Formula, Space group, System, Theory, Average nearest-neighbor distance ⟨d_NN⟩ [Å], Slab thickness between the outermost nuclei [Å], Shortest interatomic distance [Å]
Ca4IrZn, C2/c, "(001) surface plane, 8.2 Å film", DFT (PBEsol), 2.828, 7.600, 2.661